Calculated properties

compound & space group & case & functional & remark & formation energy with Fermi level in mid gap [eV] & most stable charge with Fermi level in mid gap [e] \\
\hline
zinc-blende aluminium phosphide & - & substitutional Be on the Al site (BeAl), μ_i = μ_i(pure element) for every species & r2SCAN with HSE06 band edges & not checked against measurements & 1.28 & -1 \\
monoclinic ordered Sc0.125Al0.875N & #8 & substitutional Mg on the Sc site (MgSc), ordered structure, atoms exchanged with the bulk elements & r2SCAN with HSE06 band edges & not checked against measurements & 1.90 & -1 \\
Dy2O3 & Ia-3 & interstitial As, with the pure elements as reservoirs & rev-vdW-DF2 with HSE06 band edges & a lower state may be missing; the guest's 4f shell is frozen; not checked against measurements & 3.87 & 1 \\
monoclinic zirconium oxide & - & Li interstitial (Li_i), μ_i = μ_i(pure element) for every species & rev-vdW-DF2 with HSE06 band edges & a lower state may be missing; not checked against measurements & -1.17 & 1 \\